| Formula | Symmetry | Functional | BSE refractive index at 589 nm |
|---|---|---|---|
| orthorhombic Mg<sub>3</sub>Cd<sub>2</sub>O<sub>5</sub> | Immm | HSE06+BSE | 2.103 |